Mo₃GeSi₂ (P4/mmm) by GGA-PBEsol → lowest q = 0 optical phonon frequency ν_opt (minus sign if imaginary) 64.00 cm-1
Mo₂BGa (P6₃/mmc) by PET-OMat-S (machine-learned potential) → lowest q = 0 optical phonon frequency ν_opt (minus sign if imaginary) 85.55 cm-1
CaMg₂N₂O₈ (P3̄) by r²SCAN → lowest q = 0 optical phonon frequency ν_opt (minus sign if imaginary) -155.8 cm-1, mean electronic dielectric constant ε∞ 2.567, n_avg (long-wavelength limit, mean over directions) 1.602, double refraction (ne − no) -0.003
NiCu₄ (I4/m), biaxially strained by +2.4% in the (001) plane, cell otherwise fixed by GGA-PBEsol → lowest q = 0 optical phonon frequency ν_opt (minus sign if imaginary) 154.2 cm-1
Zr2Ti3Ir (R-3m) by MACE-MPA-0 (machine-learned potential) → lowest q = 0 optical phonon frequency ν_opt (minus sign if imaginary) 79.83 cm-1
Cs₂PdSe₂ (Immm) by GGA-PBEsol → lowest q = 0 optical phonon frequency ν_opt (minus sign if imaginary) 43.29 cm-1
Ta3W (Fm-3m), on the lattice of V3W by SOGGA → lowest q = 0 optical phonon frequency ν_opt (minus sign if imaginary) 219.9 cm-1
Ga₄AlN₅ (I4̄m2) by GGA-PBEsol → lowest q = 0 optical phonon frequency ν_opt (minus sign if imaginary) 128.2 cm-1
CaZrBi₂ (R3̄m), under uniaxial strain of -2.4% in the [11̄00] direction by PET-OMat-S (machine-learned potential) → lowest q = 0 optical phonon frequency ν_opt (minus sign if imaginary) 81.62 cm-1
Al₂NP (P3m1), biaxially strained by +1.6% in the (112̄0) plane by PET-OMat-S (machine-learned potential) → lowest q = 0 optical phonon frequency ν_opt (minus sign if imaginary) 154.0 cm-1
HgAsP (R3m) by GGA-PBEsol → lowest q = 0 optical phonon frequency ν_opt (minus sign if imaginary) 19.69 cm-1
FePdCu2 (P4mm), -2% uniaxial strain along [100] by r²SCAN → lowest q = 0 optical phonon frequency ν_opt (minus sign if imaginary) 112.7 cm-1
TaV₂SiC₄ (P3m1), biaxially strained by +1% in the (101̄0) plane by r²SCAN → lowest q = 0 optical phonon frequency ν_opt (minus sign if imaginary) 78.61 cm-1
MgZnGaAl₂ (I4mm) by PET-OMAD-S (machine-learned potential) → lowest q = 0 optical phonon frequency ν_opt (minus sign if imaginary) 94.64 cm-1
CaAsN (P2₁/m) by r²SCAN → lowest q = 0 optical phonon frequency ν_opt (minus sign if imaginary) 87.07 cm-1
MgY₂Cu (P4/mmm) by HISS → lowest q = 0 optical phonon frequency ν_opt (minus sign if imaginary) 98.67 cm-1
NaAgF₆ (R3̄m), at 1.5 GPa by GGA-PBEsol → lowest q = 0 optical phonon frequency ν_opt (minus sign if imaginary) -64.35 cm-1
Be₂MgHgSe₄ (I4̄) by PET-OMat-S (machine-learned potential) → lowest q = 0 optical phonon frequency ν_opt (minus sign if imaginary) 59.50 cm-1
Be₃ZnSe₃Te (Pm) by r²SCAN → lowest q = 0 optical phonon frequency ν_opt (minus sign if imaginary) 60.15 cm-1
AgCd₂InS₄ (I4̄2m) by r²SCAN → lowest q = 0 optical phonon frequency ν_opt (minus sign if imaginary) 42.05 cm-1
La₆As₃P (Cm) by r²SCAN → lowest q = 0 optical phonon frequency ν_opt (minus sign if imaginary) 60.00 cm-1
BaZrAsPO₈ (Cm), biaxially strained by -2.4% in the (001) plane, cell otherwise fixed by r²SCAN → lowest q = 0 optical phonon frequency ν_opt (minus sign if imaginary) -58.39 cm-1, mean electronic dielectric constant ε∞ 3.050, n_avg (long-wavelength limit, mean over directions) 1.747
wurtzite GaP (P6₃mc), biaxially strained by +1.5% in the (112̄0) plane by r²SCAN → lowest q = 0 optical phonon frequency ν_opt (minus sign if imaginary) 83.87 cm-1, mean electronic dielectric constant ε∞ 9.319, n_avg (long-wavelength limit, mean over directions) 3.053; vs measured: unstrained GaP (F-43m): refractive index 3.31 (visible); unstrained GaP (phase not stated): electronic permittivity 8.8599 (single crystal, 87 K, infrared optical measurement)
HfNi₂Si₂ (I4/mmm), at 5 GPa by GGA-PBEsol → lowest q = 0 optical phonon frequency ν_opt (minus sign if imaginary) 148.5 cm-1
GaAl₂As₂Bi (Cm) by PET-OMat-S (machine-learned potential) → lowest q = 0 optical phonon frequency ν_opt (minus sign if imaginary) 56.78 cm-1, mean phonon thermal conductivity κph at a temperature of 300 K 12.96 W/(m K), average κL at 300 K (isotopically pure) 13.03 W/(m K)
Cd₄S₃Se (Cm) by r²SCAN → lowest q = 0 optical phonon frequency ν_opt (minus sign if imaginary) 37.94 cm-1
SrCaAsCl (R3m) by r²SCAN → lowest q = 0 optical phonon frequency ν_opt (minus sign if imaginary) 86.14 cm-1, mean phonon thermal conductivity κph at a temperature of 300 K 1.282 W/(m K), lattice thermal conductivity perpendicular to the c axis at 300 K 1.480 W/(m K), κL,c(300 K) 0.887 W/(m K), average κL at 300 K (isotopically pure) 1.289 W/(m K)
Y₂IrSi (Amm2) by GGA-PBEsol → lowest q = 0 optical phonon frequency ν_opt (minus sign if imaginary) 91.93 cm-1, λep 0.444, electron mean free path at 300 K 4.214 nm
layered perovskite K₂SrTa₂O₇, at 6 GPa by r²SCAN → lowest q = 0 optical phonon frequency ν_opt (minus sign if imaginary) 70.56 cm-1, mean electronic dielectric constant ε∞ 3.889, n_avg (long-wavelength limit, mean over directions) 1.972, double refraction (ne − no) -0.096
CsHgBiF₆ (P312) by PET-MAD-S 1.6 (machine-learned potential) → lowest q = 0 optical phonon frequency ν_opt (minus sign if imaginary) -26.72 cm-1
CuO (P42/mmc), on the lattice of AgO by GGA-PBEsol → lowest q = 0 optical phonon frequency ν_opt (minus sign if imaginary) 121.5 cm-1
TlCdInCl₆ (P312), keeping the TlHgInCl₆ lattice by GGA-PBEsol → lowest q = 0 optical phonon frequency ν_opt (minus sign if imaginary) 32.80 cm-1